Calculated properties

CsKNa10As4 in C2/m by r2SCAN meta-GGA -> energy of mixing from CsNa5As2 and KNa5As2 in the Immm structure 2.772 meV/atom